Computed values

| Compound | System | Theory | Remark | Fermi energy relative to the Ge VBM at which charge states +2 and +1 are equally stable [eV] |
|---|---|---|---|---|
| ordinary Ge–Ge bond carrying an added O atom near the GeO2/Ge(001) interface, with the GeO2 nitrided | Ge side of interface 2, d = 1.1 Å | TASK | one site in one model; a metastable level in HSE06; its rebonding leaves an atom further out short of a bond; the same calculation in HSE06 missed its lab check | 0.15 |